| crystal | symmetry | system | method | remark | result |
|---|---|---|---|---|---|
| amorphous In-Ga oxide (In:Ga = 1:1) | - | O atom (bonded to 2 In and 1 Ga; 3.56 Å from the defect) at an O vacancy holding one H (charge -1; as H on metal; the missing O was bonded to 1 In and 2 Ga; nearest metals Ga at 1.9 Å, Ga at 2.0 Å, In at 2.2 Å, In at 3.1 Å and Ga at 3.2 Å) | r²SCAN | not checked against measurements; a learned potential made the glass; it may ionize in a larger cell; metals trap two of the electrons, and in HSE06 such forms are almost never as stable as charge +1; without the cell's charged background, about 0.2 eV higher per unit of positive charge; with the core hole its sign may differ | initial-state O 1s core-level binding energy shift relative to the O average in the defect-free film -0.04 eV; initial-state O 1s core-level binding energy shift relative to the same atom in the defect-free structure 0.07 eV |
| ZB gallium arsenide | - | P dopant on a Ga site, charge +2, defect conc. 1E20 cm-3, w/o free-carrier scattering | PBEsol (partly with r²SCAN force constants) + T-matrix and Boltzmann transport | the same calculation in r2SCAN missed its lab check on dopants that give free carriers | mode-averaged phonon scattering rate at 0.5 THz due solely to defect-induced mass disorder 0.0041 ns⁻¹; mode-averaged phonon scattering rate at 1 THz due solely to defect-induced mass disorder 0.078 ns⁻¹; mode-averaged phonon scattering rate at 1.5 THz due solely to defect-induced mass disorder 0.61 ns⁻¹; mode-averaged phonon scattering rate at 2 THz due solely to defect-induced mass disorder 3.9 ns⁻¹; mode-averaged phonon scattering rate at 3 THz due solely to defect-induced mass disorder 22 ns⁻¹; mode-averaged phonon scattering rate at 4 THz due solely to defect-induced mass disorder 3.2 ns⁻¹ |
| gaseous Si(O)HBr⁺ | - | doublet, cation of: bromohydridooxosilicon | ωB97X-D3(BJ) | the ion is at best metastable | R_Si–O 1.617 Å; R_Si–H 1.465 Å; R_Si–Br 2.087 Å; Br–Si–H interatomic angle 128 deg; Br–Si–O interatomic angle 117 deg; H–Si–O interatomic angle 115 deg |
| zinc-blende ZnSe | F-43m | Ag dopant on a Zn site | DD-RSH-CAM | a further charge may be stable; this method missed its lab check | q_max (stable charge states) 0.00 e; lowest thermodynamically stable charge state -1 e |